We ran r2SCAN meta-GGA on the Mg-Mn-Ni compound Mg<sub>3</sub>MnNi<sub>2</sub> [Fd-3m] (remark: the magnetic order is undecided) and found that its net magnetic moment μ is 0.65 Bohr magnetons per atom.
We ran DFT (PBEsol) on the Hf-Be compound HfBe<sub>2</sub> [P6/mmm] and found that its net magnetic moment μ is 0.00 Bohr magnetons per atom.
We ran r2SCAN meta-GGA on Na<sub>2</sub>HgSiO<sub>4</sub> [I-42m] and found that its net magnetic moment μ is 0.00 Bohr magnetons per atom.
When the Ca-Au-Bi compound Ca<sub>3</sub>Au<sub>2</sub>Bi [Pnma] is calculated with r2SCAN+rVV10, the net magnetic moment μ is 0.00 Bohr magnetons per atom.